We ran rev-vdW-DF2 on adsorbed SiH(CH₃)₃ on Mo(110) with preadsorbed (CH₃)₃CN at 2.9 per nm² (slab cell with a surface area of 1.75 nm²) (remark: this method missed its lab check on clean surfaces; an adsorbed state may be short-lived; it may split as it lands; the clean surface's cell may differ in width) and found that its adsorption energy difference from the bare surface (positive if weaker) is 0.04 eV.